DFT results

compound & functional & N-H bond length within the adsorbate [Å] \\
\hline
Hf(NH2)F adsorbed on Hf/N-terminated HfN(100) & rev-vdW-DF2 & 1.03 \\